{"compound": "W₃ReS₆Se₂", "space_group": "Cm", "method": "LDA", "remark": "doubtful", "N(E) within ~0.4 eV of E_F [states/eV per atom]": 0.291}
{"compound": "ZrTiN2", "space_group": "P4/mmm", "system": "neutral N vacancy (next to 4 Ti and 2 Zr), 32-atom cell", "method": "PBE", "N(E) within ~0.4 eV of E_F [states/eV per atom]": 0.422}